Simulation summary

At the PBEsol level, tetragonal Zr₃GeO₈ (I4̄2m) (+0.8% uniaxial strain along [001]) shows an energy relative to the unstrained cell of 0.559 meV/atom and a uniaxial stress, positive in tension of 2.292 GPa.
According to PBEsol, trigonal Mn₂Rh₃Sb (P3̄m1) (+3% biaxial strain in the (0001) plane, other dimensions held) (remark: doubtful) has an energy relative to the unstrained cell of 33.42 meV/atom.
According to r²SCAN, MgHf2Ni9 (P4/mmm) (+1.6% biaxial strain in the (001) plane) (remark: doubtful) has an energy relative to the unstrained cell of 4.701 meV/atom.
At the SevenNet-l3i5 (machine-learned potential) level, monoclinic KAgHgS₂ (C2/m) (-3% biaxial strain in the (010) plane) shows an energy relative to the unstrained cell of 5.922 meV/atom and a mean in-plane stress, positive in tension of -1.147 GPa.